Calculated properties

transition-state theory on r2SCAN+rVV10 run on Co monomer at an A step (square microfacet) on Ag(111) (remark: this method missed its lab check on barriers) finished: hop-over (roll-over) step-descent rate per path at 25 °C = 1600 s⁻¹, hop-over (roll-over) step-descent rate per path at 100 °C = 110000 s⁻¹, hop-over (roll-over) step-descent rate per path at 250 °C = 1.4e+07 s⁻¹, hop-over (roll-over) step-descent rate per path at 400 °C = 2.1e+08 s⁻¹
transition-state theory on RPBE with r2SCAN+rVV10's prefactor run on single Pt adatom at a close-packed step of Ir(100) (remark: the same calculation in r2SCAN+rVV10 missed its lab check on barriers) finished: hop-over (roll-over) step-descent rate per path at 25 °C = 8.9e-06 s⁻¹, hop-over (roll-over) step-descent rate per path at 100 °C = 0.028 s⁻¹, hop-over (roll-over) step-descent rate per path at 250 °C = 270 s⁻¹, hop-over (roll-over) step-descent rate per path at 400 °C = 44000 s⁻¹